First-principles data

V₂Ni₉Al (P4/mmm)
functional: r²SCAN
plasma frequency ω_p: 2.13 eV
r.m.s. Fermi speed: 1.57 ×10⁵ m/s
ρλ: 20.2 ×10⁻¹⁶ Ω m²
lowest plasma frequency ω_p: 1.50 eV
maximum plasma frequency: 2.38 eV
ρλ product along the best axis: 15.7 ×10⁻¹⁶ Ω m²

Ba₃Ag₄In₇ (C2/m)
functional: r²SCAN
plasma frequency ω_p: 3.08 eV
r.m.s. Fermi speed: 4.22 ×10⁵ m/s
ρλ: 24.8 ×10⁻¹⁶ Ω m²
lowest plasma frequency ω_p: 2.40 eV
maximum plasma frequency: 3.45 eV
ρλ product along the best axis: 20.7 ×10⁻¹⁶ Ω m²